{"formula": "single Ti adatom on monolayer WSe2", "xc": "r2SCAN+rVV10", "distance to the nearest Se atom (at the easiest hop's saddle) [Å]": 2.69, "height above the clean surface's outermost atom (at the easiest hop's saddle) [Å]": 2.12, "Bader charge (at the easiest hop's saddle) [e]": 0.58, "magnitude of its Hirshfeld spin moment (at the easiest hop's saddle) [μB]": 3.05}